DFT results

With r2SCAN+rVV10, we obtain for tetragonal Bi₂PtTl₂ [P4bm] an energy of formation of -0.10 eV/atom.
With vdW-DF3-opt2, we obtain for trigonal AgH₃Li₄ [P3m1] a net moment of 0.00 μB/atom.
Calculations on La2LuAl [P4/mmm] with r²SCAN yield a calculated band gap of 0.00 eV.
With r²SCAN, we obtain for cubic C₃Ta₄ [Pm3̄m] a density of 14.56 g/cm³, an energy above competing phases of 180 meV/atom, a cohesive energy of 8.34 eV/atom and a states at Fermi level of 0.51 per eV per atom.